[SevenNet-0 (machine-learned potential)] β-cristobalite-type germanium dioxide (space group I-42d, No. 122), (110) surface, film thickness 9.0 Å: surface energy σ = 1.3 J/m²
[HSE06] tetragonal NiPt (space group I4_1/amd, No. 141), (001) surface, film thickness 5.7 Å (remark: doubtful: it includes the strain energy of another functional's geometry): surface energy σ = 1.8 J/m²
[PBEsol] TmVO4 (space group I41/a), (001) surface, 5.5 Å film: surface energy σ = 0.7 J/m²
[r2SCAN] tetragonal KNaNbOF5 (space group P4/nmm, No. 129), (100) surface, film thickness 8.9 Å: surface energy σ = 0.3 J/m²
[optB88-vdW] tetragonal BaAuIn2Ge (space group I4mm, No. 107), (100) surface, film thickness 9.3 Å (remark: doubtful: it includes the strain energy of another functional's geometry): surface energy σ = 0.7 J/m²
[LDA] orthorhombic YZn2Sn2 (space group Cmcm, No. 63), (001) surface, film thickness 6.5 Å (remark: doubtful: it includes the strain energy of another functional's geometry): surface energy σ = 1.3 J/m²
[PBEsol] hexagonal Ti4In3 (space group P6_3/m, No. 176), (10-11) surface, film thickness 7.8 Å: surface energy σ = 1.6 J/m²
[MACE-MPA-0 (machine-learned potential)] cubic MnRhNiGa (space group F-43m, No. 216), (110) surface, film thickness 8.3 Å: surface energy σ = 1.5 J/m²
[HSE06] tetragonal KMoPO5Cl (space group P4/nmm, No. 129), (100) surface, film thickness 6.4 Å: surface energy σ = 0.2 J/m²
[TM] KNaPH (space group P3m1), (11-20) surface, 7.4 Å film (remark: doubtful: it includes the strain energy of another functional's geometry): surface energy σ = 0.4 J/m²
[MACE-MPA-0 (machine-learned potential)] orthorhombic scandium(III) sulfide (space group Fddd, No. 70), (100) surface, film thickness 3.7 Å: surface energy σ = 0.7 J/m²
[HISS] monoclinic KCuH2 (space group C2/m, No. 12), (110) surface, film thickness 16.6 Å (remark: doubtful: it includes the strain energy of another functional's geometry): surface energy σ = 0.4 J/m²